DFT results

We ran r²SCAN on TcThBa2O6 in Fm-3m, #225 and found that its electron effective mass is 0.96 electron masses.